At the hybrid DFT (HSE06) level, an As dangling bond (backed by one As, one Ga and one In) with added NH2 near the interface of Al2O3 on As-terminated In0.5Ga0.5As(001) (in the In0.5Ga0.5As layer, 1.3 Å from its lower arsenic-terminated (001) boundary with Al2O3 (interface 2)) (remark: one site in one model; the passivant also bonds to other atoms; the defect moves or rebonds away from this site; its depth differs with its charge; this method missed its lab check) shows a Fermi contact coupling of 75As at the atom carrying the most spin, charge state -1 of 172.8 MHz.